Simulation summary

With transition-state theory with Eckart tunneling on PW6B95-D3(BJ)//ωB97X-D3(BJ), we obtain for the gas-phase reaction Ti(N(CH3)2)4 + C6H5OH → Ti(OC6H5)(N(CH3)2)3 + HN(CH3)2 (second reactant: a molecular model of a phenolic hydroxyl; surface modeled: an oxidised carbon mask, or a resist) (remark: not checked against measurements; overstated, as the saddle lies below the reactants) a log₁₀ of the rate coefficient in cm³ molecule⁻¹ s⁻¹ at 100 °C in the high-pressure limit of -14.4, a log₁₀ of the rate coefficient in cm³ molecule⁻¹ s⁻¹ at 200 °C in the high-pressure limit of -14.8, a log₁₀ of the rate coefficient in cm³ molecule⁻¹ s⁻¹ at 300 °C in the high-pressure limit of -15.0 and a log₁₀ of the rate coefficient in cm³ molecule⁻¹ s⁻¹ at 400 °C in the high-pressure limit of -15.2. Calculations on the gas-phase abstraction Ru(Me-amd)2(CO)2 + H → Ru(CH3NC(CH2)NCH3)(Me-amd)(CO)2 + H2 (Me-amd: N,N'-dimethylacetamidinate) with transition-state theory with Eckart tunneling on PBE0-D3(BJ)//ωB97X-D3(BJ) (remark: not checked against measurements) yield a log₁₀ of the rate coefficient in cm³ molecule⁻¹ s⁻¹ at 100 °C in the high-pressure limit of -13.5, a log₁₀ of the rate coefficient in cm³ molecule⁻¹ s⁻¹ at 200 °C in the high-pressure limit of -13.0, a log₁₀ of the rate coefficient in cm³ molecule⁻¹ s⁻¹ at 300 °C in the high-pressure limit of -12.7 and a log₁₀ of the rate coefficient in cm³ molecule⁻¹ s⁻¹ at 400 °C in the high-pressure limit of -12.4. Calculations on the gas-phase reaction Mo(MeCp)(CO)(NO) + HOSiH2OSiH2OH → MoH(OSiH2OSiH2OH)(MeCp)(CO)(NO) (second reactant: a molecular model of a pair of neighbouring silanols; surface modeled: silica) with transition-state theory with Eckart tunneling on r2SCAN-D4//ωB97X-D3(BJ) (remark: not checked against measurements; a proton relay through the neighboring OH wasn't searched, and can be far lower; overstated, as the saddle lies below the reactants) yield a log₁₀ of the rate coefficient in cm³ molecule⁻¹ s⁻¹ at 100 °C in the high-pressure limit of -9.6, a log₁₀ of the rate coefficient in cm³ molecule⁻¹ s⁻¹ at 200 °C in the high-pressure limit of -10.3, a log₁₀ of the rate coefficient in cm³ molecule⁻¹ s⁻¹ at 300 °C in the high-pressure limit of -11.4 and a log₁₀ of the rate coefficient in cm³ molecule⁻¹ s⁻¹ at 400 °C in the high-pressure limit of -12.3. Calculations on the gas-phase reaction MoOF4 + Si(OH)3(Si(OH)3) → MoO(Si(OH)3)F3 + SiF(OH)3 (second reactant: a molecular model of an oxygen vacancy, which is an Si-Si bond; surface modeled: silica) with transition-state theory with Eckart tunneling on PBE0-D3(BJ)//ωB97X-D3(BJ) (ωB97X-V for some structures) (remark: not checked against measurements; another of the model's groups binds in the highest saddle, which may lie too low) yield a log₁₀ of the rate coefficient in cm³ molecule⁻¹ s⁻¹ at 100 °C in the high-pressure limit of -25.6, a log₁₀ of the rate coefficient in cm³ molecule⁻¹ s⁻¹ at 200 °C in the high-pressure limit of -23.7, a log₁₀ of the rate coefficient in cm³ molecule⁻¹ s⁻¹ at 300 °C in the high-pressure limit of -22.3 and a log₁₀ of the rate coefficient in cm³ molecule⁻¹ s⁻¹ at 400 °C in the high-pressure limit of -21.4. With transition-state theory with Eckart tunneling on PBE0-D3(BJ)//ωB97X-D3(BJ), we obtain for the gas-phase protolysis CoCp2 + HCOOH → Co(HCOO)Cp + CpH (remark: the same calculation in ωB97M-V missed its lab check on rates; part of the path wasn't followed, so the barrier may be higher; needs a change of spin, so may be far slower) a lg(k/cm³ molecule⁻¹ s⁻¹) for reaction on the quartet spin surface at 100 °C and p → ∞ of -18.0, a lg(k/cm³ molecule⁻¹ s⁻¹) for reaction on the quartet spin surface at 200 °C and p → ∞ of -17.0, a lg(k/cm³ molecule⁻¹ s⁻¹) for reaction on the quartet spin surface at 300 °C and p → ∞ of -16.3 and a lg(k/cm³ molecule⁻¹ s⁻¹) for reaction on the quartet spin surface at 400 °C and p → ∞ of -15.7. With transition-state theory with Eckart tunneling on PW6B95-D3(BJ)//ωB97X-D3(BJ), we obtain for the gas-phase ligand-exchange reaction BBr3 + BH3 → BHBr2 + BH2Br (remark: not checked against measurements; overstated, as the saddle lies below the reactants) a log₁₀ of the rate coefficient in cm³ molecule⁻¹ s⁻¹ at 100 °C in the high-pressure limit of -11.1, a log₁₀ of the rate coefficient in cm³ molecule⁻¹ s⁻¹ at 200 °C in the high-pressure limit of -11.4, a log₁₀ of the rate coefficient in cm³ molecule⁻¹ s⁻¹ at 300 °C in the high-pressure limit of -11.6 and a log₁₀ of the rate coefficient in cm³ molecule⁻¹ s⁻¹ at 400 °C in the high-pressure limit of -11.7. Calculations on the gas-phase ligand-exchange reaction SiHCl3 + SiH2I2 → SiHCl2I + SiH2ClI with transition-state theory with Eckart tunneling on r2SCAN-D4//ωB97X-D3(BJ) (remark: not checked against measurements) yield a log₁₀ of the rate coefficient in cm³ molecule⁻¹ s⁻¹ at 100 °C in the high-pressure limit of -37.6, a log₁₀ of the rate coefficient in cm³ molecule⁻¹ s⁻¹ at 200 °C in the high-pressure limit of -32.8, a log₁₀ of the rate coefficient in cm³ molecule⁻¹ s⁻¹ at 300 °C in the high-pressure limit of -29.7 and a log₁₀ of the rate coefficient in cm³ molecule⁻¹ s⁻¹ at 400 °C in the high-pressure limit of -27.4. With transition-state theory with Eckart tunneling on PW6B95-D3(BJ)//ωB97X-D3(BJ), we obtain for the gas-phase oxidative addition Pt(CH3)2(cod) + Si2H6 → Pt(SiH3)2(CH3)2(cod) (cod: 1,5-cyclooctadiene) (remark: the same calculation in ωB97M-V missed its lab check on rates; may be far slower at low pressure) a log₁₀ of the rate coefficient in cm³ molecule⁻¹ s⁻¹ at 100 °C in the high-pressure limit of -25.0, a log₁₀ of the rate coefficient in cm³ molecule⁻¹ s⁻¹ at 200 °C in the high-pressure limit of -23.0, a log₁₀ of the rate coefficient in cm³ molecule⁻¹ s⁻¹ at 300 °C in the high-pressure limit of -21.7 and a log₁₀ of the rate coefficient in cm³ molecule⁻¹ s⁻¹ at 400 °C in the high-pressure limit of -20.8. Calculations on the gas-phase reaction Ru(C2H5)Cp(CO) + Si(OH)2(OSiH3)2 → RuH(OSi(OH)(OSiH3)2)(C2H5)Cp(CO) (second reactant: a molecular model of a geminal silanol; surface modeled: silica) with transition-state theory with Eckart tunneling on ωB97M-V//ωB97X-D3(BJ) (remark: not checked against measurements) yield a log₁₀ of the rate coefficient in cm³ molecule⁻¹ s⁻¹ at 100 °C in the high-pressure limit of -26.4, a log₁₀ of the rate coefficient in cm³ molecule⁻¹ s⁻¹ at 200 °C in the high-pressure limit of -24.5, a log₁₀ of the rate coefficient in cm³ molecule⁻¹ s⁻¹ at 300 °C in the high-pressure limit of -23.2 and a log₁₀ of the rate coefficient in cm³ molecule⁻¹ s⁻¹ at 400 °C in the high-pressure limit of -22.3. With transition-state theory with Eckart tunneling on r2SCAN-D4//ωB97X-D3(BJ), we obtain for the bimolecular gas-phase abstraction step SiCl3 + MoO2I2 → SiCl3I + MoO2I (remark: not checked against measurements; part of the path wasn't followed, so the barrier may be higher; overstated, as the saddle lies below the reactants) a log₁₀ of the rate coefficient in cm³ molecule⁻¹ s⁻¹ at 100 °C in the high-pressure limit of -13.7, a log₁₀ of the rate coefficient in cm³ molecule⁻¹ s⁻¹ at 200 °C in the high-pressure limit of -14.0, a log₁₀ of the rate coefficient in cm³ molecule⁻¹ s⁻¹ at 300 °C in the high-pressure limit of -14.2 and a log₁₀ of the rate coefficient in cm³ molecule⁻¹ s⁻¹ at 400 °C in the high-pressure limit of -14.4. Calculations on the gas-phase reaction HfCl4 + C6H5OH → Hf(OC6H5)Cl3 + HCl (second reactant: a molecular model of a phenolic hydroxyl; surface modeled: an oxidised carbon mask, or a resist) with transition-state theory with Eckart tunneling on r2SCAN-D4//ωB97X-D3(BJ) (remark: not checked against measurements) yield a log₁₀ of the rate coefficient in cm³ molecule⁻¹ s⁻¹ at 100 °C in the high-pressure limit of -14.8, a log₁₀ of the rate coefficient in cm³ molecule⁻¹ s⁻¹ at 200 °C in the high-pressure limit of -14.7, a log₁₀ of the rate coefficient in cm³ molecule⁻¹ s⁻¹ at 300 °C in the high-pressure limit of -14.6 and a log₁₀ of the rate coefficient in cm³ molecule⁻¹ s⁻¹ at 400 °C in the high-pressure limit of -14.5. With transition-state theory with Eckart tunneling on PBE0-D3(BJ)//ωB97X-D3(BJ), we obtain for the gas-phase abstraction MoOF4 + SiCl3 → MoOF3 + SiCl3F (remark: not checked against measurements; part of the path wasn't followed, so the barrier may be higher; overstated, as the saddle lies below the reactants) a log₁₀ of the rate coefficient in cm³ molecule⁻¹ s⁻¹ at 100 °C in the high-pressure limit of -13.0, a log₁₀ of the rate coefficient in cm³ molecule⁻¹ s⁻¹ at 200 °C in the high-pressure limit of -13.4, a log₁₀ of the rate coefficient in cm³ molecule⁻¹ s⁻¹ at 300 °C in the high-pressure limit of -13.7 and a log₁₀ of the rate coefficient in cm³ molecule⁻¹ s⁻¹ at 400 °C in the high-pressure limit of -13.8.